Computed values

formula & space group & system & theory & μ$_n$ in the cell [cm²/Vs] & hole mobility (μ$_h$) of the cell's absorber [cm²/Vs] \\
\hline
BaCu$_2$S$_2$ & I4$_1$/amd & light: 405, lifetime: 1, gap: HSE06, bands: semilocal & AMSET (on r²SCAN's bands) & 25.4 & 4.4 \\